Calculated properties

r2SCAN run on low-density amorphous InGaZnO4 (4.75 g/cm³) with one O atom replaced by F, oxygen site, original nearest neighbors: Ga 1.81 Å, In 2.05 Å, In 2.21 Å (remark: a learned potential made the glass; not checked against measurements; one site in one model; may include the glass's own relaxation) finished: (+1/-1) level's depth below the conduction band minimum = -0.42 eV